Simulation summary

We ran PBEsol on r2SCAN geometries on slip by 1/3[-1-123] on (11-22) in ZnS (P63mc) (between atomic planes 1.22 Å apart) (remark: not checked against measurements) and found that its γus (normal and lateral relaxation) is 1205 mJ/m².

When the γ-line for a rigid shift of 1/2[1-10] on the (111) plane of Cu₃Pt (Pm-3m) (interplanar spacing 2.13 Å at the slip plane) is calculated with LDA on r2SCAN geometries (remark: not checked against measurements), the γ_usf with in-plane atomic positions held fixed and relaxation along the plane normal is 670 mJ/m² and the generalized stacking fault energy (GSFE) at the end of the slip path, relaxed only normal to the fault plane is 78.9 mJ/m².

We ran LDA on r2SCAN geometries on slip on (001) with slip vector [010] in PdGe (palladium monogermanide) (Pnma) (glide-plane interlayer distance 0.98 Å, b the shortest and c the longest cell axis) (remark: not checked against measurements) and found that its γus (normal and lateral relaxation) is 1018 mJ/m².

We ran LDA on r2SCAN geometries on slip by 1/2[110] on (001) in PbSe (Fm-3m) (between atomic planes 3.09 Å apart) (remark: not checked against measurements) and found that its γ_usf with in-plane atomic positions held fixed and relaxation along the plane normal is 330 mJ/m².

We ran LDA on r2SCAN geometries on the γ-line for a rigid shift of 1/2[1-10] on the (111) plane of CoSi₂ (cobalt disilicide) (Fm-3m) (slip between atomic layers 1.52 Å apart, 3% tension along the plane normal, energies as enthalpies at fixed normal stress) (remark: not checked against measurements) and found that its γus (normal and lateral relaxation) is 1684 mJ/m².

When the γ-line for a rigid shift of 1/2[1-10] on the (111) plane of C (carbon) (Fd-3m) (shuffle set) is calculated with HSE06 on r2SCAN geometries (remark: not checked against measurements), the γus (normal and lateral relaxation) is 9768 mJ/m².

When slip on (110) with slip vector [001] in NiAl (nickel monoaluminide) (Pm-3m) (3% tensile strain normal to the plane, including the work done against the constant normal stress) is calculated with r²SCAN (remark: not checked against measurements), the γus (normal and lateral relaxation) is 670 mJ/m² and the normalized displacement at the GSFE curve maximum, with sideways relaxation also allowed is 0.3.

When the γ-line for a rigid shift of 1/3[-1-123] on the (11-22) plane of AlN (aluminum nitride) (P6₃mc) (interplanar spacing 1.01 Å at the slip plane) is calculated with LDA on r2SCAN geometries (remark: not checked against measurements), the γus (normal and lateral relaxation) is 3784 mJ/m².

When slip on (001) with slip vector [100] in TiSi₂ (titanium disilicide) (Cmcm) (d = 1.78 Å between the atomic planes on either side of the cut, cell setting with a < c < b) is calculated with PBEsol on r2SCAN geometries (remark: not checked against measurements), the γus (normal and lateral relaxation) is 1484 mJ/m².

When the γ-line for a rigid shift of 1/2[1-10] on the (111) plane of Al₃Sc (scandium trialuminide) (Pm-3m) (slip between atomic layers 2.43 Å apart, 3% tension along the plane normal, energies as enthalpies at fixed normal stress) is calculated with LDA on r2SCAN geometries (remark: not checked against measurements), the γ_usf with in-plane atomic positions held fixed and relaxation along the plane normal is 816 mJ/m² and the generalized stacking fault energy (GSFE) at the end of the slip path, relaxed only normal to the fault plane is 481 mJ/m².

When slip by 1/3[-12-10] on (10-10) in Hf (P63/mmc) (under 3% tensile strain along the plane's normal, counting the work against that constant stress) is calculated with r²SCAN (remark: not checked against measurements), the γ_usf with in-plane atomic positions held fixed and relaxation along the plane normal is 297 mJ/m², the position of the unstable stacking fault as a fraction of the slip vector (normal relaxation only) is 0.36 and the ideal shear strength (atoms relaxed only normal to the slip plane) is 3.89 GPa.

When the γ-line for a rigid shift of 1/2[1-10] on the (111) plane of InP (indium(III) phosphide) (F-43m) (shuffle plane, 3% compression along the slip-plane normal, work done against that constant stress included) is calculated with LDA on r2SCAN geometries (remark: not checked against measurements), the γus (normal and lateral relaxation) is 746 mJ/m².